ScTi3N4 in Pm-3m, #221 was studied in r²SCAN, where its bandwidth of hyperbolic dispersion equals 0.00 eV, its chroma √(a*² + b*²) equals 51, its perceptual lightness L* equals 69, its colour coordinate a* equals 32, its b* color value (+ yellow, − blue) equals 40 and its lowest principal plasma energy equals 6.79 eV. Li12In4AsP7 in C2 was studied in r²SCAN, where its formation energy equals -0.7 eV atom⁻¹. Zr3Ni3Sb4 in I-43d was studied in r²SCAN, where its formation energy equals -0.7 eV atom⁻¹. CaIr2B2 in Fddd was studied in r²SCAN, where its RMS Fermi velocity vF,rms equals 4.86 10⁵ m/s. Within r²SCAN, TiO(SeO4) in P21/c, #14 is found to have a net spin moment of 0.0 μ_B/atom. Within r²SCAN, SrCuO2 in Cmcm, #63 is found to have a width of the transparency window above the lowest plasmon of 0.54 eV, a bandwidth of hyperbolic dispersion of 2.10 eV, a chroma √(a*² + b*²) of 23, a perceptual lightness L* of 63, a colour coordinate a* of 4 and a b* color value (+ yellow, − blue) of 23. Within r²SCAN, RbK2Ag3Bi2 in R-3m, #166 is found to have a net spin moment of 0.0 μ_B/atom. Cu3TiTe4 in P-43m, #215 was studied in r²SCAN, where its Drude plasma frequency calculated with r2SCAN equals 2.33 eV, its electrical resistivity of a square nanowire 8 nm wide at 300 K (r2SCAN) equals 150.7 μΩ cm, its resistivity due to phonon scattering at 77 K, calculated with Ziman's formula equals 23.53 μΩ cm, its phonon-limited temperature coefficient of resistivity α (r2SCAN, 300 K) equals 0.35 % per K, its Drude momentum relaxation time at T = 300 K calculated with r²SCAN equals 7.2 fs and its ratio of the largest to the smallest principal resistivity calculated with r2SCAN equals 1. LaY2In in P4/mmm, #123 was studied in r²SCAN, where its largest site-resolved magnetic moment equals 0.36 Bohr magnetons, its volume magnetization μ0M equals 0.15 T, its magnitude of the spin polarization at the Fermi level equals 18 % and its lowest energy among non-FM spin configurations, referenced to FM equals 23.8 meV per magnetic atom. Within HSE06, AgAl2PSe2 in I-4m2, #119 is found to have a calculated minimum direct band gap of 2.23 eV. Within r²SCAN, NpIr2 in Fd-3m, #227 is found to have a formation energy of -0.7 eV atom⁻¹. Within r²SCAN, RbSeO2F in Cm, #8 is found to have a density of 3.89 g/cm3, a signed distance to the hull of all other phases (positive above) of 6 meV atom⁻¹ and a cohesion energy of 3.62 eV atom⁻¹. Ra3Ga3NbSi2O14 in P1, #1 was studied in r²SCAN, where its mean atomic volume equals 15 Å3/atom. Within r²SCAN, Be2AlF7 in P21, #4 is found to have an ε∞ of 1.78. Within r²SCAN, YHSe in P63/mmc is found to have a density of 5.59 g/cm3, a signed distance to the hull of all other phases (positive above) of 27 meV atom⁻¹ and a cohesion energy of 4.63 eV atom⁻¹. PbLa2S4 in Pnma was studied in HSE06 with spin-orbit coupling, where its HSE06 direct–fundamental gap difference including SOC equals 0.06 eV and its Eg(HSE06) − Eg(HSE06+SOC) equals 0.27 eV.